Y6SiAs2Se3 (C2/m); r²SCAN; Y 4d orbital occupancy per atom 2.0; Si 3p orbital occupancy per atom 3.3; band center ε_3p − EF of occupied Si states -1.94 eV; As 4s orbital occupancy per atom 1.5; band center ε_4s − EF of occupied As states -11.37 eV; As 4p orbital occupancy per atom 4.0
KCaCu2Cl6 (P-1); r²SCAN+U+rVV10; K 3p orbital occupancy per atom 6.0; band center ε_3p − EF of occupied K states -12.37 eV; Cu 3d orbital occupancy per atom 9.6; band center ε_3d − EF of occupied Cu states -2.79 eV; Cl 3p orbital occupancy per atom 5.7; band center ε_3p − EF of occupied Cl states -2.77 eV
CaSbAs (Cmcm); r²SCAN+rVV10; Sb 5s orbital occupancy per atom 1.8; band center ε_5s − EF of occupied Sb states -9.15 eV; Sb 5p orbital occupancy per atom 3.7; band center ε_5p − EF of occupied Sb states -2.73 eV; As 4s orbital occupancy per atom 1.8; band center ε_4s − EF of occupied As states -10.92 eV
KInAs (C2/m); r²SCAN+rVV10; K 3p orbital occupancy per atom 6.0; occupied K 3p band centre relative to the VBM -14.90 eV; In 5s orbital occupancy per atom 1.1; occupied In 5s band centre relative to the VBM -5.64 eV; In 5p orbital occupancy per atom 1.9; As 4s orbital occupancy per atom 1.6
C18H30O24Zn3 (C2); r²SCAN+rVV10; O 2p orbital occupancy per atom 4.9; occupied O 2p band centre relative to the VBM -3.59 eV
NaTi3Bi5 (P6/mmm); r²SCAN+rVV10; Ti 3d orbital occupancy per atom 3.0; band center ε_3d − EF of occupied Ti states -1.27 eV; Bi 6s orbital occupancy per atom 1.8; band center ε_6s − EF of occupied Bi states -10.90 eV; Bi 6p orbital occupancy per atom 3.5; band center ε_6p − EF of occupied Bi states -2.59 eV
V2NiAl (P4/mmm); r²SCAN; V 3d orbital occupancy per atom 4.0; band center ε_3d − EF of occupied V states -1.60 eV; Ni 3d orbital occupancy per atom 8.8; band center ε_3d − EF of occupied Ni states -2.04 eV; Al 3p orbital occupancy per atom 2.6; band center ε_3p − EF of occupied Al states -3.15 eV
Ca2Fe3O8 (P-1); r²SCAN+U; Fe 3d orbital occupancy per atom 5.6; occupied Fe 3d band centre relative to the VBM -5.48 eV; O 2p orbital occupancy per atom 5.0; occupied O 2p band centre relative to the VBM -2.63 eV
AgPbSF (P4/nmm); r²SCAN; S 3p orbital occupancy per atom 4.9; occupied S 3p band centre relative to the VBM -2.37 eV; F 2p orbital occupancy per atom 5.6; occupied F 2p band centre relative to the VBM -4.95 eV
NdCo2In (Pmma); r²SCAN; Nd 5d orbital occupancy per atom 2.4; band center ε_5d − EF of occupied Nd states -2.31 eV; Co 3d orbital occupancy per atom 7.7; band center ε_3d − EF of occupied Co states -2.83 eV; In 5s orbital occupancy per atom 1.2; band center ε_5s − EF of occupied In states -6.01 eV
Sc4Rh5Ga (P4/mmm); r²SCAN; Ga 4p orbital occupancy per atom 2.2; band center ε_4p − EF of occupied Ga states -3.97 eV
BaAcGaS4 (P21/m); r²SCAN+rVV10; Ac 5f orbital occupancy per atom 0.5; occupied Ac 5f band centre relative to the VBM -2.84 eV; S 3p orbital occupancy per atom 4.8; occupied S 3p band centre relative to the VBM -2.02 eV